Simulation summary

compound & case & theory & remark & result \\
\hline
substrate-free (100) film of beta-Ga$_{2}$O$_{3}$ (C2/m) made up of 6 cationic layers & indexed on a 12.2 × 3.0 × 5.8 Å cell, 2×1 cell, bare, doped with 2 N for O and 1 O vacancy per 35 Å² cell, dopants in the middle layers & one-shot HSE06 on r2SCAN+rVV10 orbitals and geometries & not checked against measurements & N solution energy E$_{sol}$ (NH$_{3}$ as source, H$_{2}$O as by-product) 2.031 eV per N \\
unsupported 6-cation-layer ZrO$_{2}$ (-111) slab cleaved from the monoclinic P21/c phase & with 2 H2O taken up on each face, doped with 2 N for O and 1 O vacancy per 44 Å² cell, dopants in the middle layers & LDA on r2SCAN+rVV10 geometries & not checked against measurements & N solution energy E$_{sol}$ (NH$_{3}$ as source, H$_{2}$O as by-product) 3.128 eV per N \\
a free-standing (001) film of 6 cation layers cut from antipolar orthorhombic (Pbca) Hf0.5Zr0.5O2 & indexed on a 10.0 × 5.2 × 5.1 Å cell, Hf and Zr in alternate planes, bare, doped with 2 N for O and 1 O vacancy per 53 Å² cell, dopants in the outermost cation layer & PBEsol on r2SCAN+rVV10 geometries & not checked against measurements; includes a lasting rearrangement of the host & N solution energy E$_{sol}$ (NH$_{3}$ as source, H$_{2}$O as by-product) 2.234 eV per N; doping-induced change in the vacuum level difference (dopant-side surface minus opposite surface) 0.28 eV \\
vacuum-separated HfO$_{2}$ (111) slab containing 6 cation planes and constructed from the non-centrosymmetric orthorhombic structure (space group Pca2_1) & polar axis c, with 1 × (OH⁻ added on the positive face and H⁺ added on the negative face), doped with 2 N for O and 1 O vacancy per 45 Å² cell, dopants in the outermost cation layer at the polarization's positive face & r2SCAN+rVV10 & not checked against measurements; includes a lasting rearrangement of the host & N solution energy E$_{sol}$ (NH$_{3}$ as source, H$_{2}$O as by-product) 2.150 eV per N \\